bis(1-dimethylamino-2-methyl-2-propoxo)germanium adsorbed on hydroxylated α-Al2O3(0001), with 15.3 bridging OH per nm², adsorbed as the whole molecule, 0.73 per square nanometre
functional: HSE06-D3//r2SCAN+rVV10
remark: not checked against measurements
E$_{slab}$+ads − E$_{slab}$ − E$_{ads}$,free: -1.43 eV

Σ11 (110) twist grain boundary in bcc Mo
functional: r2SCAN
r$_{void}$,max (void center to nearest nucleus): 2.00 Å

I atom elimination from SnI$_3$ upon gas-phase electron capture to leave the SnI$_2$⁻ anion
functional: r2SCAN-D4//ωB97X-D3(BJ)
remark: not checked against measurements
E$_{th}$ (thermochemical, 0 K): -0.77 eV

the reaction Al(CH3)3* → Al(CH3)2* + CH3* on Rh(111) precovered with 6.0 Cl per nm², 1.01 nm² cell
functional: harmonic transition-state theory on optB88-vdW//rev-vdW-DF2
remark: the same calculation in rev-vdW-DF2 missed its lab check on clean surfaces' barriers; the layer rearranges into a higher form than its reference, and a lower one may exist; may be too fast, as any rise to the separated fragments isn't counted
log10(k$_f$/s⁻¹) at 200 °C: 12.2
log10(k$_f$/s⁻¹) at 300 °C: 12.2
log10(k$_f$/s⁻¹) at 400 °C: 12.3
log₁₀ of the reaction probability per gas-surface collision at 300 °C, without blocking by the layer: 0.0

monoclinic (P21/c) ZrO2 with S on 6.25% of the anion sites, Zr$_{32}$O$_{60}$S$_4$ supercell, cell shape and volume relaxed to zero stress
functional: HSE06
remark: not checked against measurements
⟨ε$_∞$⟩: 4.97

hydroxylated monoclinic HfO2(-111), with 2.3 terminal OH and 2.3 bridging OH per nm², N atom (bonded to 3 H, and to Hf of the surface; donating an H bond to O) of intact adsorbed NH3, coverage 0.76 per nm²
functional: r2SCAN on r2SCAN+rVV10 geometries
ground-state QTAIM charge of N: -1.34 e
final-state Bader charge of N, including the core-hole charge: -1.31 e
Bader electrons gained by the adsorbate upon core-hole creation (overestimates the charge transfer): 0.18

vacuum-separated ZrO$_2$ (011) slab containing 12 cation layers and constructed from the monoclinic structure (space group P21/c), nothing adsorbed on either face
functional: one-shot HSE06 on r2SCAN+rVV10 orbitals and geometries
remark: not checked against measurements; the k-mesh can miss a band edge
ionisation energy (mean of both faces): 7.05 eV
EA (average of both surfaces): 1.69 eV
calculated band gap (counting any surface states): 5.4 eV

4H-SiC [P63mc], Cl on C's site next to interstitial H, 4H polytype, charge +1, spin 1/2, on the quasi-cubic site of C, about C1 symmetry, nucleus: C with 4 Si at 1.83 to 1.90 Å, 1.83 Å from the atom with the most spin
functional: HSE06
¹³C isotropic hyperfine parameter a$_{iso}$: 32.2 MHz
anisotropic ¹³C HFC A$_{aniso}$ (A∥ = A$_{iso}$ + 2A_aniso): 1.81 MHz
site spin magnetisation (Voronoi-cell integration): 0.031 electrons
s-orbital spin population in the atom's PAW sphere: 0.004 electrons
p contribution to the site's PAW-sphere spin magnetisation: 0.003 electrons

Ti(HN(CH3)2)(N(CH3)2)(NH) adsorbed on N/Ti-terminated TiN(100)
functional: rev-vdW-DF2
shortest Ti–N bond length between adsorbate and surface: 1.97 Å
shortest Ti_ads–Ti_surf distance: 2.83 Å
shortest N–Ti bond length between adsorbate and surface: 2.16 Å
longest Ti–N bond in the adsorbed species: 2.25 Å
longest C–N bond in the adsorbed species: 1.48 Å

aqueous-phase reaction between H$_2$O and GeH(OH)$_2$(GeH$_3$) forming H$_2$ and Ge(OH)$_3$(GeH$_3$), 1 M in pure H2O, no dissociation, no explicit solvent waters
functional: ωB97M-V/C-PCM//B3LYP-D4
remark: checked against only a few measurements
Gibbs free energy of reaction at 25 °C: -30.2 kJ/mol

the aqueous cleavage of the Si-N bond of Si(OH)3-N(SiH3)2 (a cluster model of silicon nitride) by HF with H3O⁺, 3 further explicit waters, etchant at 1 mol/L, its parts already together, associative path
functional: DLPNO-CCSD(T)/CBS//B3LYP-D4 plus ωB97M-V/SMD solvation
remark: this method missed its lab check; the change with temperature is unreliable; ωB97M-V's Si-N barriers are far below those from measured etch rates
common logarithm of the transition-state theory (TST) rate per bond per second with 1 molar pre-associated etchant at 80 °C: 2.5

Si diffusion along the Σ9 (221)[1-10] symmetric tilt grain boundary in fcc Cu
functional: RPBE
remark: the same calculation in r2SCAN missed its lab check
substitutional Si energy relative to the most stable Si site there: 0.00 eV
energy of the Si_Cu–v_Cu pair above the most favourable Si configuration there: 0.43 eV
energy of the Si interstitial/interstitialcy relative to the lowest-energy Si configuration there: 0.57 eV

Pd(111) slab with a single Al-for-Pd substitution at 2.3 Å depth
functional: BEEF-vdW on rescaled rev-vdW-DF2 geometries
remark: the same calculation in rev-vdW-DF2 missed its lab check on pure metals
E$_{sub}$ (Al replacing Pd, solid Al and Pd as references): -2.85 eV
E$_{segr}$ from a like site at 4.5 Å depth to this site (negative if exothermic): -0.12 eV

WSi$_2$ (tungsten silicide), step edge parallel to [1$\bar{1}$0] between (110) terraces, C11b structure, unreconstructed, one layer high, from the vicinal (2 2 -1) surface with terraces 15.6 Å wide, lowest-energy edge termination in PBEsol at midway chemical potentials, whose least coordinated atom is Si with 5 neighbours, with 1 more Si atom per period than the crystal and its terraces would have, for the Si atom with 9 neighbours within 3.13 Å
functional: PBEsol
outward displacement from the bulk position normal to the vicinal surface: 0.20 Å
mean signed deviation of bond lengths from their bulk values: 1.3 %

Al_ad on free-standing ML 2H-WSe$_2$
functional: HSE06
remark: such values missed their lab check
charge-state transition level (0/+1) referenced to the VBM: 1.55 eV
charge-state transition level (0/+1) under the CBM: 0.52 eV
ε(+1/0) vs. vacuum: -3.92 eV
charge-state transition level (-1/0) referenced to the VBM: 2.21 eV
charge-state transition level (-1/0) under the CBM: -0.14 eV
ε(0/-1) vs. vacuum: -3.26 eV

β-PbF$_2$ (111) surface, reaction Pb* + 2 F* + Si(CH3)3(OCH3)(g) → Pb vacancy + PbF(OCH3)(g) + SiF(CH3)3(g) at a top Pb atom (originally bonded to 7 F), periodic surface cell, 1.35 nm² in area
functional: ωB97M-V//r2SCAN+rVV10
remark: r2SCAN+rVV10 missed its lab check on which materials etch; the vacancy's form may be peculiar to r2SCAN+rVV10
overall reaction energy per atom removed: 2.84 eV

reaction TiCpCl3* + SiCl3* → TiCpCl2* + SiCl4* on Si-terminated TiSi(210) (axes b < c < a)
functional: r2SCAN+rVV10//rev-vdW-DF2
remark: this method puts whole depositions too far uphill
reaction energy for separately adsorbed reactants and products: 1.06 eV

(001)-(2×1) surface of Si with a Ge surface layer one atom thick, clean away from the reaction site, reaction SiCl2* → SiCl* + Cl* (decomposition of an adsorbed fragment; the group's Cl moves to a surface Ge atom that is bonded to its site) bridging neighbouring atoms of two dimers in one row (Ge and Ge), slab model with a 2.36 nm² lateral cell
functional: transition-state theory on HSE06-D3(BJ)//r2SCAN+rVV10
remark: r2SCAN+rVV10 missed its lab check on barriers; the reference surface relaxed to a lower form
decadic logarithm of the kinetic constant for passing over the barrier, k in s⁻¹, at 400 °C: 7.3
decadic logarithm of the kinetic constant for passing over the barrier, k in s⁻¹, at 600 °C: 8.6
decadic logarithm of the kinetic constant for passing over the barrier, k in s⁻¹, at 800 °C: 9.3
decadic logarithm of the kinetic constant for passing over the barrier, k in s⁻¹, at 1000 °C: 9.9

gas-phase reaction YCp2(CF3) → YCp2 + CF3
functional: a collision-limit estimate on CCSD(T)//PBE0-D3(BJ)
remark: not checked against measurements; the program warned about an electronic state
log10 of an upper bound on the high-pressure rate constant in s⁻¹ at 200 °C: -22.0
log10 of an upper bound on the high-pressure rate constant in s⁻¹ at 300 °C: -14.9
log10 of an upper bound on the high-pressure rate constant in s⁻¹ at 400 °C: -9.9

W (wolfram) [Im$\bar{3}$m], compressive loading in the [111] direction, uniaxial stress state
functional: r2SCAN
remark: past the first instability in r2SCAN
energy increase ΔE over the unstrained state at 30% compressive strain: 5828.1 meV atom⁻¹

InBr$_2$⁺ + Cl + 2e⁻ channel in electron ionization of gaseous InClBr$_2$
functional: ωB97M-V//ωB97X-D3(BJ)
remark: not checked against measurements
E$_{th}$ (thermochemical, 0 K): 11.46 eV

beta-trisilicon tetranitride, phosphorus–vacancy defect pair (P$_\text{Si}$–Va$_\text{Si}$), charge -3, Cs symmetry, local vibrational mode: the 3rd highest of 3 found about its light atoms, mostly of atoms other than the defect's P, in a phonon gap
functional: RPBE at r2SCAN's lattice
remark: its lab check passed, but had no case like this; further local modes may be missing; may lie within the host's longitudinal optical band
mode frequency (harmonic): 780 cm^-1

isolated Cl⁰–As⁰ atom pair, most stable electronic state found within the spin-unrestricted approach
functional: scalar-relativistic r2SCAN
⟨S²⟩(R = 1.8 Å): 2.01
⟨S²⟩(R = 2 Å): 2.01

slab model of the orthorhombic Pca21 Hf$_{0.5}$Zr$_{0.5}$O$_2$ (010) surface (free-standing, 6 cation layers), c as the polar axis, Hf and Zr alternating plane by plane, 1 O removed from each face of the 27 Å² slab cell with 2 F added for each one
functional: r2SCAN+rVV10
remark: not checked against measurements
surface energy σ (mean of both faces, relative to the crystal and free HF and H2O at 0 K): 0.6 J/m²
ΔE vs. bulk m-phase (P21/c) and free HF and H$_2$O at 0 K: 191.1 meV per cation
E(parent bulk) − E(monoclinic P21/c bulk): 38.7 meV per cation
ΔE$_{rxn}$ per O exchanged for 2 F (clean-slab reference, HF consumed, H$_2$O formed, negative if favored): -2.735 eV
absolute vacuum-level difference between the two surfaces: 0.01 eV
IE shift vs. bare film (from bulk E$_v$, avg. of both faces): 1.19 eV